Q: What does HSEsol+SOC give for the (100) surface of BaAl2S4 [I422] (3.8 Å film)?
A: The ionization energy is 6.53 eV.

Task: estimate the GGA-PBEsol result for a (100)-oriented NaRbO surface [P4/nmm] (6.1 Å thick film).
Answer: ionization energy 2.45 eV

Task: estimate the r²SCAN result for a (100)-oriented ordered Ba0.5Sr0.5WO4 surface [I-4m2] (7.8 Å thick film).
Answer: ionization energy 7.52 eV

Task: estimate the r2SCAN+D4 result for a (100)-oriented Al2InNP2 surface [Imm2] (3.8 Å thick film).
Answer: ionization energy 6.05 eV

Task: estimate the HSE result for a (11-20)-oriented ScInO3 surface [R3m] (3.4 Å thick film).
Answer: ionization energy 6.67 eV

Task: estimate the GGA-PBEsol result for the (010) surface of In3Ga2P3Sb2 [Cm] (8.4 Å film).
Answer: ionization energy 4.99 eV

Q: What does r²SCAN give for the (100) surface of Pb4SnSe5 [Immm] (4.3 Å film)?
A: The ionization energy is 4.86 eV.

Task: estimate the rMGGAC result for a (001)-oriented film of CdCa2O3 (around 10 Å thick, {110} surface in the parent cubic setting).
Answer: ionization energy 3.40 eV